compound & space group & theory & electronic permittivity by r2SCAN \\
\hline
In$_2$Zn$_2$O$_5$ & R3m & DFT-r2SCAN & 4.44 \\
HgCu$_2$SiSeS$_3$ & Cm & DFT-r2SCAN & 8.92 \\
AlInBaTe$_4$ & I222 & DFT-r2SCAN & 6.95 \\
MgLi$_2$GeO$_4$ & Pc & DFT-r2SCAN & 2.79 \\
LaRhO3 & Pnma & DFT-r2SCAN & 9.73 \\
realgar (As$_4$S$_4$) & - & DFT-r2SCAN & 6.25 \\
Bi$_2$LaO$_4$Cl & P4/mmm & DFT-r2SCAN & 5.17 \\
Ho3CuGeS7 & P63, No. 173 & DFT-r2SCAN & 7.10 \\
Al$_2$GaN$_3$ & Cm & DFT-r2SCAN & 4.56 \\
AlSiP$_3$ & Pnma & DFT-r2SCAN & 11.96 \\
AgBSe$_2$ & I-42d & DFT-r2SCAN & 8.13 \\
PbK$_2$O$_2$ & P-1 & DFT-r2SCAN & 3.60 \\
HgSH & P21/c & DFT-r2SCAN & 5.81 \\
MgInAlTe4 & I-4 & DFT-r2SCAN & 6.91 \\
GaSr$_2$SbS$_5$ & Pnma & DFT-r2SCAN & 6.06 \\
Sn$_2$CdBeAs$_4$ & I-4 & DFT-r2SCAN & 13.16 \\
HgRb$_4$S$_3$ & Cc & DFT-r2SCAN & 3.43 \\
β-GaO$_2$H & - & DFT-r2SCAN & 3.66 \\